optB88-vdW//rev-vdW-DF2 gives CH3CH/NbSi2(10-12) (Si-terminated) (remark: the same calculation in rev-vdW-DF2 missed its lab check) a ΔEf [CH4(g)/H2(g) reference] of 1.08 eV.
RPBE//rev-vdW-DF2 predicts that Al(C2H5)3I adsorbed on the Al-terminated (110) surface of γ-TiAl (remark: the same calculation in rev-vdW-DF2 missed its lab check) has a reaction energy to form it from solid aluminum and gaseous CH4, HI and H2 of 3.81 eV.
optB88-vdW//rev-vdW-DF2 gives C2H5 adsorbed on Mo/Si-terminated tetragonal MoSi2(110) (remark: the same calculation in rev-vdW-DF2 missed its lab check) a ΔEf [CH4(g)/H2(g) reference] of 0.94 eV.
optB88-vdW//rev-vdW-DF2 predicts that c-[CCCHCHCH] adsorbed on Mo3Si(110) with Si termination (remark: the same calculation in rev-vdW-DF2 missed its lab check) has a ΔEf [CH4(g)/H2(g) reference] of 5.84 eV.
r²SCAN predicts that H interstitial near the amorphous ZrO2/amorphous Al2O3 interface (depth of 2.7 Å in amorphous Al2O3 from interface 1, 1 O neighbor(s) in charge state +1, 1 Al neighbor(s) in charge state -1, EF = E_VBM of a-ZrO2, referenced to molecular H2) (remark: one site in one model; not checked against measurements) has a formation energy (q = +1) of -2.53 eV, a formation energy (q = 0) of 2.38 eV and a formation energy (q = -1) of 4.21 eV.
HSE06 predicts that an O vacancy near the interface of Al2O3 on Al0.25Ga0.75N(0001) (4.8 Å into the amorphous Al2O3 from interface 1, the Ga face, (0001), of Al0.25Ga0.75N against Al2O3, at a site bonded to 3 Al, Fermi level at the VBM of Al0.25Ga0.75N, against O2 molecules) (remark: one site in one model; not checked against measurements) has a formation energy (q = +1) of 3.83 eV and a formation energy (q = 0) of 6.34 eV.
r2SCAN+rVV10//rev-vdW-DF2 predicts that the AlH(CH3)/NiAl(110) adsorption system (Al/Ni-terminated, 12.8 Al/nm² preadsorbed) (surface cell area 0.94 nm²) (remark: the same calculation in rev-vdW-DF2 missed its lab check on clean surfaces; an adsorbed state may be short-lived) has a reaction energy for formation from Al(s) and CH4(g) of 0.26 eV and a coverage-induced change in adsorption energy from the clean surface (positive if weaker) of 0.93 eV.
DD-PBE0 predicts that O interstitial in an amorphous In-Zn mixed oxide (In:Zn = 1:1 by moles of metal) (site with a peroxide configuration at q = 0, one O bonded to two In (2.16, 2.16 Å), the other to Zn (2.01 Å) and In (2.23 Å), EF at the CBM, referenced to ½O2) (remark: a learned potential made the glass; not checked against measurements, and a related check on crystals missed; a single hole may be bound too weakly; one site in one model) has a defect formation energy, q = -1 of 0.51 eV.